First-principles data

| crystal | case | functional | remark | result |
|---|---|---|---|---|
| P42/nmc tetragonal HfO2 containing 6.25% yttrium and 3.12% molybdenum on the metal sites | fully relaxed, single Hf29Y2MoO64 SQS | HSE06 | the same calculation in r2SCAN+rVV10 missed its lab check; the tetragonal cell is distorted, and is tetragonal only on average; the cell is held, and may deform if free; functionals disagree widely | mean static permittivity (at fixed strain) 39.7; lowest principal static permittivity (at fixed strain) 20.6; middle principal static permittivity (at fixed strain) 43.7; highest principal static permittivity (at fixed strain) 54.8 |
| P21/c Hf0.75Zr0.25O2 with 6.25% of the cations replaced by Si | fully relaxed, single Hf23Zr7Si2O64 SQS | PBEsol | - | mean static permittivity (at fixed strain) 18.4; lowest principal static permittivity (at fixed strain) 15.9; middle principal static permittivity (at fixed strain) 18.6; highest principal static permittivity (at fixed strain) 20.6 |
| SrTiO3/CaTiO3 superlattice (perovskite structure, (110) orientation) | 1 and 3 cation planes in turn, stress-free, space group Pcc2, pseudocubic axes a ≤ b, single domain at 0 K and fixed strain | LDA | the same calculation in r2SCAN+rVV10 missed its lab check; the cell is polar, so this may be a frozen ferroelectric's response; omits the quantum motion that keeps real SrTiO3 non-polar | mean static permittivity 111; static permittivity normal to the layers 138; static permittivity along a 141; static permittivity along b 141; static permittivity along c 50.6 |
| polar Pca2₁ Hf0.5Zr0.5O2 with cation-site fractions of 3.12% Ca and 3.12% W | fully relaxed, single Hf15Zr15CaWO64 SQS | r²SCAN+rVV10 | - | mean static permittivity (at fixed strain) 23.6; static permittivity along the long axis a (at fixed strain) 20.7; static permittivity along b (at fixed strain) 25.4; static permittivity along the polar axis c (at fixed strain) 24.8 |